Calculated properties

Formula; Symmetry; System; Functional; Remark; Result
Pb4SnSeTe4; I4/mmm; -; r2SCAN; -; "hole effective mass (harmonic mean over directions) 0.112 m_e; median ħω of optical transitions 2.254 eV"
PbH3Br; Cmc21; at 7.5 GPa; HSE06+D3; doubtful; hole effective mass (harmonic mean over directions) 0.644 m_e
CaTiPb2O6 (calcium titanium lead oxide); F-43m; fixed SrTiPb2O6 cell; HSE06; doubtful; hole effective mass (harmonic mean over directions) 1.328 m_e
sulphur dioxide (SO2); Aea2; -; r²SCAN+D3(BJ); -; hole effective mass (harmonic mean over directions) 1.850 m_e
CoRh3Bi4S4 (cobalt rhodium bismuth sulfide); R3; -; r2SCAN; -; hole effective mass (harmonic mean over directions) 0.394 m_e
Cd2SnSe3S; Cm; Cm configuration, 50% heteroatomic pairs; r2SCAN; -; "hole effective mass (harmonic mean over directions) 0.647 m_e; energy relative to the ordered P1 structure 57.15 meV atom⁻¹"
zinc pyrophosphate (Zn2P2O7); P21/c; -; SCAN; -; hole effective mass (harmonic mean over directions) 1.419 m_e
C3H12AlN; R3m; under 3 GPa; rVV10; doubtful; hole effective mass (harmonic mean over directions) 2.160 m_e
chlorine (Cl); Pbca; under 2 GPa; r²SCAN+rVV10; -; hole effective mass (harmonic mean over directions) 1.969 m_e
strontium metaniobate (SrNb2O6); P-31m; -2.4% (0001) biaxial strain, out-of-plane dimension fixed; mBJ; doubtful; hole effective mass (harmonic mean over directions) 1.516 m_e
AgBC4N4; P-43m; at 1.5 GPa; HSE06; doubtful; hole effective mass (harmonic mean over directions) 4.473 m_e
Mg2CdZnTe4 (magnesium cadmium zinc telluride); Cm; uniaxial [001] strain of -1.5%; PBEsol; -; hole effective mass (harmonic mean over directions) 0.363 m_e
CaGa4O7; C2/c; +0.8% uniaxial strain along [100]; r2SCAN; doubtful; hole effective mass (harmonic mean over directions) 1.802 m_e
C14H8N2; P21; under 3 GPa; PBEsol+D3(BJ); doubtful: this method may have relaxed the cell to another structure than the given one; hole effective mass (harmonic mean over directions) 1.860 m_e
Ag2AlGaTe4; I-4; -; PBEsol; -; hole effective mass (harmonic mean over directions) 0.159 m_e
Sr2Bi2O7 (strontium bismuth oxide); C2/m; -; PBEsol; doubtful; hole effective mass (harmonic mean over directions) 2.542 m_e